DFT results

r2SCAN run on W-doped (10-13)[1-210] symmetric tilt GB in hcp Ru, area per solute atom of 0.67 nm² (remark: not checked against measurements; the host has moments that may be an artifact) finished: ΔE_seg,FS from substitutional bulk Ru, minimum-energy site on either fracture surface, negative if bound = -0.26 eV